| crystal | case | method | remark | result |
|---|---|---|---|---|
| S_Al at the Σ5 (210)[001] STGB of CsCl-type NiAl | substituting on the most compressed Al site, one solute atom per 0.73 nm² | r2SCAN meta-GGA | not checked against measurements | E_seg vs. substitutional solute in bulk NiAl (E_seg < 0: segregation favored) -0.46 eV |
| Mn substituting for Al at the coincidence interface of NiAl(110) with O-terminated α-quartz SiO2(0001) | one solute atom per 1.74 nm², matched at 15:8 surface cells, rotated by 30°, SiO2 strained by 2.9% and 0.8% | RPBE | not checked against measurements; an idealized interface, with no sites tried inside the SiO2; the partner has distorted | lowest segregation energy, referenced to a substitutional site in bulk NiAl (negative values favour segregation) -0.33 eV |
| P replacing Al at the coincidence interface between NiAl(110) and Ru(0001) | substituting on the most compressed Al site, one solute atom per 0.93 nm², matched at 8:15 surface cells, rotated by 30°, Ru strained by -0.2% and -2.2% | r2SCAN meta-GGA | not checked against measurements; an idealized interface, with no sites tried inside the Ru | E_seg vs. substitutional solute in bulk NiAl (E_seg < 0: segregation favored) -0.41 eV |
| Si substituting for Ni at the coincidence interface of NiAl(110) with two sheets of graphene | substituting on the most compressed Ni site, one solute atom per 1.04 nm², matched at 9:20 surface cells, rotated by 30°, graphene strained by 0.8% and -1.2% | r2SCAN+rVV10 | not checked against measurements; an idealized interface, with no sites tried inside the graphene; a lower, rearranged form isn't counted | E_seg vs. substitutional solute in bulk NiAl (E_seg < 0: segregation favored) -0.58 eV |
| Cl substituting for Ni at the metastable form of the coincidence interface of NiAl(110) with N-terminated wurtzite AlN(000-1) | substituting on the most compressed Ni site, one solute atom per 0.93 nm², matched at 8:11 surface cells, rotated by 12.4°, AlN strained by 3.7% and -2.7% | r2SCAN meta-GGA | not checked against measurements; an idealized interface, with no sites tried inside the AlN; the clean interface may be only metastable; the solute relaxes over 1 Å off that site | E_seg vs. substitutional solute in bulk NiAl (E_seg < 0: segregation favored) -2.28 eV |
| Al substituting for Ni at the coincidence interface of NiAl(110) with Si-terminated 3C-SiC(111) | one antisite atom per 1.16 nm², matched at 10:14 surface cells, rotated by 10.9°, SiC strained by 1.4% and -0.6% | DFT (PBEsol) | not checked against measurements; an idealized interface, with no sites tried inside the SiC | lowest segregation energy, referenced to a substitutional site in bulk NiAl (negative values favour segregation) -0.71 eV |
| silicon on Ni sites in the NiAl(110) / Ta-terminated WC-type TaN(0001) coincidence interface | substituting on the most open Ni site, one solute atom per 1.51 nm², matched at 13:20 surface cells, rotated by 16.1°, TaN strained by 1.5% and -0.6% | r2SCAN meta-GGA | not checked against measurements; an idealized interface, with no sites tried inside the TaN | E_seg vs. substitutional solute in bulk NiAl (E_seg < 0: segregation favored) -1.07 eV |
| Al substituting for Ni at the coincidence interface of NiAl(110) with bcc Ta(110) | one antisite atom per 0.70 nm², matched at 2:3 surface cells, rotated by 0°, Ta strained by 0.1% and 0.1% | DFT (PBEsol) | not checked against measurements; an idealized interface, with no sites tried inside the Ta | lowest segregation energy, referenced to a substitutional site in bulk NiAl (negative values favour segregation) -0.51 eV |